Computed values

| Compound | Space group | Functional | Shear modulus [GPa] | Young's modulus [GPa] |
|---|---|---|---|---|
| Cs2LiAlAs2 | Ibam | r2SCAN | 14 | 35 |